Task: estimate the r2SCAN molecular dynamics result for the recoil ejection of F from the surface of surface obtained by adding 6.3 F atoms per nm² to bare Al(100) (single recoil event of 8.199 eV, outermost F knocked outward at 0° to the surface normal, 1 F-Al bond to the substrate, 1.27 nm² supercell at 0 K).
Answer: sphere-integrated magnetic moment on the F after 6.16 fs 0.00 Bohr magnetons, sphere-integrated magnetic moment on the F after 13.51 fs 0.00 Bohr magnetons, sphere-integrated magnetic moment on the F after 21.03 fs 0.00 Bohr magnetons, sphere-integrated magnetic moment on the F after 32.28 fs 0.40 Bohr magnetons, sphere-integrated magnetic moment on the F after 45.99 fs 0.47 Bohr magnetons and sphere-integrated magnetic moment on the F after 58.79 fs 0.50 Bohr magnetons

Task: estimate the r2SCAN molecular dynamics result for the recoil ejection of F from the surface of AlN(0001), with three F for every four top Al atoms (kick along the outward normal to the F atom, which has 2 F-Al bonds to the surface and lies 0.49 Å below the highest atom, 1.00 nm² cell at 0 K, one trajectory after a recoil of 8.005 eV) (remark: the fragment may still share charge with the slab where its flight was stopped).
Answer: sphere-integrated magnetic moment on the F after 6.11 fs 0.00 Bohr magnetons, sphere-integrated magnetic moment on the F after 12.93 fs 0.00 Bohr magnetons, sphere-integrated magnetic moment on the F after 19.49 fs 0.00 Bohr magnetons, sphere-integrated magnetic moment on the F after 28.68 fs 0.00 Bohr magnetons, sphere-integrated magnetic moment on the F after 39.5 fs 0.00 Bohr magnetons and sphere-integrated magnetic moment on the F after 49.66 fs 0.34 Bohr magnetons